Compound & Theory & Remark & Result \\
\hline
tetragonal BaSe$_{3}$(001) on a monoclinic BiVO$_{4}$(010) substrate & r2SCAN+rVV10 & - & work of separation W$_{sep}$ 0.466 J m⁻²; minimum interfacial distance 2.71 angstrom; interface dipole (ID) 0.182 eV \\
cubic PbSe(110) on a cubic K$_{2}$Pt(110) substrate & r2SCAN+rVV10 & - & work of separation W$_{sep}$ 0.923 J m⁻²; minimum interfacial distance 2.72 angstrom; interface dipole (ID) 2.30 eV \\
cubic CdSe(110) on a cubic HfO$_{2}$(110) substrate & r2SCAN+rVV10 & - & work of separation W$_{sep}$ 0.770 J m⁻²; minimum interfacial distance 2.22 angstrom; interface dipole (ID) 1.49 eV \\
orthorhombic AgCuS(110) on a mullite-type Bi$_{2}$Al$_{4}$O$_{9}$(001) substrate, lattice match 2 & r2SCAN+rVV10 & - & work of separation W$_{sep}$ 0.532 J m⁻²; minimum interfacial distance 1.86 angstrom; interface dipole (ID) 1.21 eV \\
Cd(0001)/C-terminated WC(0001) & r2SCAN+rVV10 & - & work of separation W$_{sep}$ 2.06 J m⁻²; adhesion work (no more than twice the surface energy of the metal) 0.919 J m⁻²; contact angle 0 deg; interlayer distance at the interface 2.00 angstrom \\
Pnma NdRhO3(100) on F-43m AlP(110) & r2SCAN+rVV10 & - & work of separation W$_{sep}$ 2.56 J m⁻²; minimum interfacial distance 1.78 angstrom; interface dipole (ID) -0.665 eV \\
Heusler Co$_{2}$MnGe(110) on a cubic GaAs(110) substrate & r2SCAN+rVV10 & this method failed a lab check: work of separation & work of separation W$_{sep}$ 2.13 J m⁻² \\
tetragonal WB(001) on a C15 ScNi$_{2}$(100) substrate & r2SCAN+rVV10 & - & work of separation W$_{sep}$ 4.42 J m⁻²; minimum interfacial distance 2.01 angstrom; work function difference (WB minus ScNi$_{2}$) 0.355 eV \\
orthorhombic PtSi(100) on a cubic YZn(100) substrate & r2SCAN+rVV10 & - & work of separation W$_{sep}$ 3.61 J m⁻²; minimum interfacial distance 2.74 angstrom; work function difference (PtSi minus YZn) 1.97 eV \\
rhombohedral Bi$_{2}$Te$_{2}$Se(0001) on a wurtz-stannite Cu$_{2}$HgSiS$_{4}$(010) substrate & r2SCAN+rVV10 & - & work of separation W$_{sep}$ 0.271 J m⁻²; minimum interfacial distance 3.50 angstrom; interface dipole (ID) -0.0471 eV \\
P4bm Ba2TiSi2O8(100) on Fm-3m SrSe(100) & r2SCAN+rVV10 & - & work of separation W$_{sep}$ 0.586 J m⁻²; minimum interfacial distance 2.37 angstrom; interface dipole (ID) -0.690 eV \\
orthorhombic P(010) on a cubic SrCl$_{2}$(111) substrate & r2SCAN+rVV10 & - & work of separation W$_{sep}$ 0.234 J m⁻²; minimum interfacial distance 3.23 angstrom; interface dipole (ID) 0.0604 eV \\